## Sr2AuScO4 (I4/mcm)
r²SCAN results
mass per unit volume: 6.04 g/cm³
energy relative to the most stable decomposition products: 44 meV/atom
atomization energy per atom: 5.54 eV atom⁻¹

## IrAsTe (P2$_1$3, #198)
r2SCAN+rVV10 results
mass per unit volume: 11.09 g/cm³
energy relative to the most stable decomposition products: -65 meV/atom
atomization energy per atom: 4.90 eV atom⁻¹
expt.: IrAsTe (pyrite type, Pa-3): density 11.19 g/cm³ (298 K, X-ray density)

## wurtzite MgTe (P63mc)
r2SCAN+rVV10 results
mass per unit volume: 3.77 g/cm³
energy relative to the most stable decomposition products: -493 meV/atom
atomization energy per atom: 3.19 eV atom⁻¹
expt.: density 3.85 g/cm³ (wurtzite); MgTe (phase not stated): cohesive energy 571 kJ/mol (heats of formation)

## ScZrB2N (R3m)
r²SCAN results
mass per unit volume: 5.29 g/cm³
energy relative to the most stable decomposition products: 103 meV/atom
atomization energy per atom: 6.78 eV atom⁻¹
DOS at the Fermi level: 0.12 per eV per atom